First-principles data

Formula, Space group, System, Method, Remark, Result
LiBaNi(AsO4)2, "P1, No. 1", -, r²SCAN+U, the magnetic order is undecided, site magnetic moment (max.) 1.06 Bohr magnetons; μ0M 0.07 T; energy of the lowest non-ferromagnetic order relative to the ferromagnetic state 0.1 meV per magnetic atom
Fe2Co5, "C2/m, No. 12", -, r2SCAN, -, root-mean-square band velocity at EF 5.56 10⁵ m/s; plasma energy along the a direction 6.97 eV; unscreened plasma frequency along b 7.24 eV; plasma frequency along the c axis 7.10 eV
LaPd2Ge2, "I4/mmm, No. 139", -, r2SCAN, -, mean atomic volume 19 Å³ per atom
Fe3Ni4, "I4/mmm, No. 139", -, r2SCAN, -, magnetization M 1.6 μB per atom
TlCu3Se2, "C2/m, No. 12", (001) surface plane, r2SCAN, -, specific surface energy 0.2 J m⁻²
MnSn2I6, C2/m, -, r²SCAN+U+rVV10, -, formation energy from the elements -0.6 eV/atom
Ba3As2P, "P-62m, No. 189", -, r²SCAN+rVV10, -, mean atomic volume 35 Å³ per atom
HoAu2Zn9, "I41/amd, No. 141", (301) surface plane, r2SCAN, -, specific surface energy 1.2 J m⁻²
orthorhombic ruthenium sesquisilicide, -, -, r2SCAN, -, magnetization M 0.0 μB per atom
CaNbO4, "P-1, No. 2", -, r2SCAN, -, magnetization M 0.0 μB per atom
Bi2Ge3Se6, "R3m, No. 160", -, r²SCAN+D4, -, ρ 6.46 g/cm^3; signed distance to the hull of all other phases (positive above) 74 meV per atom; density of states at the Fermi energy 0.16 per eV per atom
Ti(CO3)2 (titanium(IV) carbonate), "P21/c, No. 14", spin-unpolarized, r2SCAN, -, mean atomic volume 11 Å³ per atom